Calculated properties

formula & case & functional & remark & E(+2/+1) − E$_{V}$ in terms of the 4H-SiC valence band edge [eV] & E(+1/0) − E$_{V}$ in terms of the 4H-SiC valence band edge [eV] \\
\hline
O substituting for C close to the interface of SiO$_{2}$ with the polar 4H-SiC surfaces & depth 6.2 Å in 4H-SiC from interface 2, C-face (000$\bar{1}$) 4H-SiC/SiO$_{2}$, 4-fold Si-coordinated site & TASK & one site in one model; the same calculation in HSE06 missed its lab check & 1.99 & 2.25 \\